Calculated properties

Sc2IrAg (Fm-3m, #225) by HISS → N(E) within ~0.4 eV of EF 0.432 states/eV per atom
MoGeO2 (R-3m), (11-20) surface, 8.4 Å film by vdW-DF2 → calculated energy band gap 0.00 eV
Cd2SnSiAs4 (I-4) by PBEsol → bulk modulus B 61 GPa
zinc tungstate (P2/c, #13), Sn incorporated on the Zn sublattice, 1 in every 4 substituted by PBEsol → substitutional energy 1.33 eV
Ag2AsS3 (Imm2) by PET-OMAD-S (machine-learned potential) → isotropic shear modulus μ (Hill approximation) 17.15 GPa, polycrystalline Young's modulus (Hill) 46.77 GPa, isotropic Poisson ratio (VRH) 0.364, vL (polycrystal) 4.023 km s⁻¹, transverse elastic wave velocity in the polycrystal 1.861 km s⁻¹, elastic-constant Debye temperature TD 224.0 K
La2AuCu, (110)-oriented film, ~8 Å thick, indexed on the ordered crystal's axes, outermost Au replaced by Pt by HSE06 → calculated energy band gap 0.00 eV
AlB2-type MnB2 (P6/mmm), Pd substituting for Mn, 1 in 8 by PBEsol (remark: not the ground state) → N(E) within ~0.4 eV of EF 0.403 states/eV per atom, spin polarization ratio near the Fermi energy -6.72 %, total magnetization of the cell 11.72 μB, highest spin magnetic moment among all atomic sites 1.754 μB
Ga4Al2N3P3 (P2, #3), Zn incorporated on the Al sublattice (site 1 of 2), 1 in every 8 substituted by PBEsol → calculated energy separation between the highest filled and lowest empty states 0.000 eV